Computed values

When Cs2NaRuF6 (cesium sodium ruthenium fluoride) in Fm-3m is calculated with r2SCAN meta-GGA, the energy above hull is 0.0 meV/atom, the cohesive energy is 4.05 eV/atom and the density is 4.99 g/cm³.